Within r2SCAN+rVV10, the reaction 1/2 O2(g) → O(surface) on rearranged bare C54-TiSi2(001) carrying 7.7 adsorbed O per nm² (1.57 nm² supercell) (remark: not checked against measurements; a rebuilt layer, which a real surface needn't reach) is found to have a mean ΔE_rxn from zero up to this coverage of -4.23 eV and a mean ΔE_rxn from 5.1 nm⁻² up to this coverage of -4.22 eV.

The reaction HCl(g) → Cl(surface) + 1/2 H2(g) on Cl-covered buckled-dimer Si0.5Ge0.5(100)-p(2×2) (1.6 Cl per nm², starting from the bare surface) (1.23 nm² supercell) was studied in rev-vdW-DF2//r2SCAN+rVV10 (remark: r2SCAN+rVV10 missed its lab check on metals; one random arrangement of the alloy), where its mean ΔE_rxn from zero up to this coverage equals -1.47 eV.

Within rev-vdW-DF2//r2SCAN+rVV10, the reaction O(g) → O(surface) on hexagonal 4H-SiC(11-20), initially bare, with O adsorbed at 0.9 per nm² (1.07 nm² supercell) (remark: r2SCAN+rVV10 missed its lab check on metals; a rebuilt layer, which a real surface needn't reach; this coverage is unstable against its neighbours, or a lower structure was missed) is found to have a mean ΔE_rxn from zero up to this coverage of -6.06 eV.

Within r2SCAN+rVV10, the reaction H(surface) + HBr(g) → Br(surface) + H2(g) on Ge(110), with one H on each top Ge atom, after replacing 6.6 H per nm² by Br (1.36 nm² cell) (remark: this method missed its lab check on metals) is found to have a mean ΔE_rxn from zero up to this coverage of -0.72 eV and a mean ΔE_rxn from 4.4 nm⁻² up to this coverage of -0.45 eV.